compound, space group, system, functional, remark, result
AgBi3O4Br2, No. 38, "(110) facet, 5.9 Å thick film", r²SCAN, -, IP 5.2 eV
magnesium manganese gallium nitride Mg2MnGaN4, No. 31, "neutral N vacancy defect (site 3 of 3), 32-atom simulation cell", OFR2, -, total spin magnetic moment of the cell 9 Bohr magnetons; largest atomic spin magnetic moment 2.436 Bohr magnetons
2H-NbSe2, -, "As at the Se position, 1/16 substitution", rVV10, doubtful: the cell isn't fully relaxed, energy of substitution 1.5 eV
Sb6Se4Te5, No. 2, -, HSE06+D3(BJ), -, theoretical energy gap between occupied and unoccupied states 0.151 eV
intermetallic MgSc2Au4In, -, "(11-20)-oriented film, ~12 Å thick ({110} of the parent cubic lattice), outermost In replaced by Ga", GGA-PBEsol, -, average DOS within approximately ±0.2 eV of the Fermi level 0.529 states/eV per atom
hafnium titanium tin sulfide Hf2Ti2SnS10, -, "Cl at the S position (next to 1 Sn and 2 Ti) in a sheet, 1/30 substitution", HSE, -, work function 5.4 eV
Fr4K2I3Cl3, No. 164, -, r²SCAN, -, theoretical density 4.250 g/cm3; avg. NN distance r_NN 3.540 Å; a-axis lattice constant 5.075 Å; lattice constant c 25.53 Å; mean bond length at the I site for 6-fold coordination 3.772 Å; mean bond length at the Cl site for 6-fold coordination 3.491 Å
CaMgSb, I4/mmm, "(100) surface, 8.8 Å film", MS-PBEl, doubtful: it includes the strain energy of another functional's geometry, surface formation energy 0.8 J/m2
L12 TaRh3, Pm-3m, "(111) surface, 13.3 Å film", vdW-DF3-opt1, -, average DOS within approximately ±0.2 eV of the Fermi level 0.808 states/eV per atom
Rb2CoI4, P21/m, "neutral Co interstitial, 28-atom cell", r²SCAN, -, total spin magnetic moment of the cell 13 Bohr magnetons; largest atomic spin magnetic moment 2.450 Bohr magnetons
Nb2AlC MAX phase, No. 194, -, r²SCAN+SOC, -, average DOS within approximately ±0.4 eV of the Fermi level 0.350 states/eV per atom
intermetallic Mg4NbPd5, No. 123, "neutral Pd vacancy defect (site 2 of 3), vs. pure elements, 40 atoms/cell", LDA, doubtful: it includes the strain energy of another functional's geometry, defect formation enthalpy ΔH_f 2.6 eV
LaInZnTe2Se, No. 6, -, MACE-MPA-0 (machine-learned potential), -, bulk modulus B 16 GPa
Hf3TiBi4, Pmmn, -, optB88-vdW, -, average DOS within approximately ±0.4 eV of the Fermi level 0.820 states/eV per atom
TiRuSi, Pnma, "As substituting for Si, 1 in 8", HISS, -, average DOS within approximately ±0.4 eV of the Fermi level 0.254 states/eV per atom
intermetallic Mg9GaSn2, No. 123, "Al at the Sn position, 1/8 substitution", LDA, doubtful: it includes the strain energy of another functional's geometry, energy of substitution 0.6 eV
lithium barium niobium nitride Li3Ba2NbN4, No. 15, "(001) facet, 4.8 Å thick film", HSE, -, EA 0.9 eV
intermetallic Ti5In3, No. 65, "neutral In vacancy defect (next to 2 In and 10 Ti), 32-atom simulation cell", r²SCAN, -, mean outward NN displacement Δr around the defect -0.035 Å; maximum change in position of a host atom 0.225 Å
intermetallic IrCo2Cu2Al5, No. 12, "Si at the Al position (next to 3 Al, 3 Co, 3 Cu and 2 Ir), 1/15 substitution", GGA-PBEsol, -, average DOS within approximately ±0.4 eV of the Fermi level 0.444 states/eV per atom
magnesium palladium antimonide Mg2Pd3Sb, No. 164, -, PET-OMat-S (machine-learned potential), -, E_form -0.6 eV atom⁻¹
rubidium mercury oxide Rb2HgO2, No. 139, "(110) facet, 11.6 Å thick film", HSE, -, theoretical VBM–CBM gap 3.5 eV
Cd2HgS2Se, No. 36, "(100) facet, 6.3 Å thick film", HSE, -, theoretical smallest direct gap 2.350 eV
A-site-ordered perovskite LaRu4Cu3O12, -, "F at the O position, 1/24 substitution", SG4, -, average DOS within approximately ±0.4 eV of the Fermi level 0.787 states/eV per atom
Cd3SnSe4, P4/mmm, -, r²SCAN, -, average DOS within approximately ±0.4 eV of the Fermi level 0.135 states/eV per atom
La2FeGe4, Amm2, "neutral Ge vacancy (site 4 of 4), 35-atom cell, from the pure elements", GAM, doubtful: it includes the strain energy of another functional's geometry, defect formation enthalpy ΔH_f 1.3 eV
intermetallic TaNi2Al3, No. 123, -, GGA-PBEsol, -, min. optical phonon freq. at Γ (imag. as negative) 108.3 1/cm
intermetallic Y5Pd4Ga, No. 123, "neutral B interstitial, vs. pure elements, 40 atoms/cell", GGA-PBEsol, -, defect formation enthalpy ΔH_f 0.9 eV
intermetallic La2Pd2Sn, -, "(100)-oriented film, slab thickness of about 12 Å, indexed in the ordered cell, La atoms nearest the surface replaced with Sm", GGA-PBEsol, -, avg. NN distance r_NN 2.873 Å; vertical height h between the lowest and highest atoms 10.22 Å; nearest-neighbour separation between a substitutional atom and the host film 2.926 Å
Y3RuAl3Sn2, P-62m, -, HSE, doubtful: it includes the strain energy of another functional's geometry, E_form -0.8 eV atom⁻¹
intermetallic CuPd5Au6In4, No. 69, -, r²SCAN, -, mean bond length at the Cu site for 12-fold coordination 2.843 Å
intermetallic ZrIn6, No. 225, "neutral H interstitial, 28-atom supercell, In-rich conditions", r²SCAN+rVV10, -, defect formation enthalpy ΔH_f 0.6 eV
iron cobalt boride FeCo2B, -, "(010)-oriented film, about 10 Å thick, with manganese in place of the outermost cobalt", GGA-PBEsol, -, work function 3.9 eV